[DFT-r2SCAN] La2TiIr3P4 (P-4m2): colour CIELAB (L*) = 72, colour CIELAB (a*) = -2, colour CIELAB (b*) = 1, colour CIELAB (C*) = 2
[DFT-r2SCAN] TaFePt2 (P4/mmm, No. 123): colour CIELAB (L*) = 80, colour CIELAB (a*) = 0.00, colour CIELAB (b*) = 1, colour CIELAB (C*) = 1
[DFT-r2SCAN] HfNiRuAl (F-43m): colour CIELAB (L*) = 71, colour CIELAB (a*) = 2, colour CIELAB (b*) = -1, colour CIELAB (C*) = 2
[DFT-r2SCAN] Y10Ge3Sb3 (P-62m): colour CIELAB (L*) = 71, colour CIELAB (a*) = 6, colour CIELAB (b*) = -1, colour CIELAB (C*) = 6